At the B2GP-PLYP-D3(BJ)//ωB97X-D3(BJ) level, dissociative ionization of gas-phase Ir(O)H by electron impact to give IrO⁺ + H + 2e⁻ (remark: not checked against measurements) shows a thermochemical threshold energy at 0 K of 12.46 eV.

According to r2SCAN+rVV10, the reaction GeH3CH3(g) → GeH2CH3* + H* (dissociative adsorption) at two bonded surface atoms (bare Ge and bare Ge) on otherwise hydrogen-covered germanium (110) surface (periodic surface cell, 1.36 nm²) has a zero-point correction to the activation barrier (from the adsorbed state) of -0.04 eV, a zero-point correction to the transition-state energy (relative to the separated reactants) of -0.02 eV, a zero-point correction to the adsorption energy before reaction of 0.01 eV and a zero-point correction to the reaction energy (from the separated reactants to the product) of 0.04 eV.

At the r2SCAN level, Li in an interstitial position (Li_i) in cubic scandium(III) oxide (space group Ia-3) (remark: this charge state isn't settled) shows a Bader charge of the Li atom (defect charge -1) of 0.88 e, a Bader charge of the Li atom (defect charge -2) of 0.88 e and a Bader charge of the Li atom (defect charge -3) of 0.88 e.

At the r2SCAN with half a core hole level, an O atom (neighbours Ga at 1.84 Å (which has 4 O), In at 2.09 Å (5 O), In at 2.10 Å (4 O)) in reduced-density amorphous InGaZnO4 (ρ = 5.53 g cm⁻³) (sample 3, generated by quenching, no defect introduced, smeared by 1 eV, energy axis anchored to the peak position measured for ZnO) (remark: not checked against measurements; a learned potential made the glass) shows a peak cross-section of the O K-edge absorption (the only peak) of 1.46 Mb.

According to r2SCAN, a suspended (110)-oriented film, 0.68 nm in thickness, of tetragonal tungsten silicide (WSi2) (space group I4/mmm) (3 atomic layers thick, top surface covered by an ordered oxygen overlayer at 5.6 atoms nm⁻², T = 300 K, current ∥ [1-1-1], from atomic-sphere projections) has a share of the ballistic conductance (on the adsorbed O) of 2.6 %, a share of the ballistic conductance (layer 1 from the top, W/Si) of 28.1 %, a share of the ballistic conductance (layer 2 from the top, W/Si) of 23.3 % and a share of the ballistic conductance (layer 3 from the top, W/Si) of 46.1 %.

At the HSE06 level, Fe incorporated on the Ba sublattice (FeBa) in rhombohedral barium titanium oxide (Δμi = 0 for all elements, relative to the elemental phases) (remark: a hybrid suits this metal reservoir poorly; not checked against measurements) shows a formation energy with Fermi level in mid gap of 4.51 eV, a most stable charge with Fermi level in mid gap of 1 e, a formation energy with Fermi level at valence band top (charge +2) of 1.25 eV, a formation energy with Fermi level at valence band top (charge +1) of 2.37 eV, a formation energy with Fermi level at valence band top (charge 0) of 4.58 eV and a formation energy with Fermi level at valence band top (charge -2) of 11.74 eV.

According to transition-state theory on r2SCAN+rVV10, the reaction O-H* + Hf(NMe2)4 → O-Hf(NMe2)3* + HNMe2 (Hf(NMe2)4 = tetrakis(dimethylamido)hafnium) at a full inhibitor layer of acetic acid (bound by AcOH + OH* → C2H3O2* + H2O; 4.1 per nm²), less one molecule per cell, on amorphous MoO3 with 4.1 OH/nm² (model of the native oxide on Mo) (at a gas pressure of 10 Pa, in a 1.46 nm² simulation cell) (remark: not checked against measurements; a structure isn't fully relaxed; from a constrained structure, not a true saddle; its electronic state is in doubt; one patch of a glass that a learned potential made; the reference layer relaxed to a lower form; the true top may be higher; with estimated vibrations) has a Arrhenius activation energy of the reaction from the adsorbed state (250 °C) of 0.22 eV, a log10 of the prefactor of the reaction from the adsorbed state in s⁻¹ (250 °C) of 13.1 and a log10 of the rate constant of the reaction from the adsorbed state in s⁻¹ (250 °C) of 11.0.

According to PBEsol on HSE06 geometries, C on O's site in HfZrO4 (space group Pc) (polar orthorhombic phase, Hf and Zr in alternate (001) planes, charge -1, spin 1/2, on the O site with 2 Hf and 2 Zr at a mean 2.19 Å, about C1 symmetry, nucleus: Zr with 6 O at 2.04 to 2.32 Å and 1 C at 2.19 Å, 2.19 Å from the atom with the most spin) (remark: this charge is never the stable one) has a quadrupole coupling eQVzz/h of ⁹¹Zr of -20.4 MHz and a net spin on the atom (in its Voronoi cell) of 0.072 electrons.